Computed values

* tetragonal TiNb₄C₄ (I4/m): r2SCAN ρ 7.03 g/cc, formation energy with respect to competing phases 16 meV per atom, cohesive energy 7.50 eV atom⁻¹, DOS at E_F 0.42 per eV per atom
* Ta2NbB2 (P4/mbm), dilute Cu solute: r2SCAN enthalpy of solution of Cu 1.10 eV, E_sol(Cu) at the solubility limit 1.13 eV, misfit volume of Cu 7.7 Å³, solution enthalpy difference (at saturation minus from the element) 0.03 eV
* orthorhombic Ra₃LaMn₂O₈ (Amm2), (001)-oriented surface, no spin: r2SCAN E_surf 0.36 J m⁻²
* rhombohedral LiGdTe₂ (R-3m): r2SCAN (remark: the magnetic order is undecided) highest magnetic moment on any atom 7.02 μB, magnetisation μ_0M 0.69 T, min(E_non-FM) − E_FM -1 meV per magnetic atom